B13C2 in #166 ((10-10) plane strained biaxially by -1.5%) was studied in MACE-MPA-0 (machine-learned potential), where its energy difference ΔE with respect to the unstrained lattice equals 3.619 meV/atom and its average in-plane normal stress (+ tensile, − compressive) equals -5.171 GPa. boron nitride (BN) in #187 ((0001) plane strained biaxially by +3%) was studied in optB88-vdW, where its energy difference ΔE with respect to the unstrained lattice equals 49.91 meV/atom and its average in-plane normal stress (+ tensile, − compressive) equals 28.25 GPa.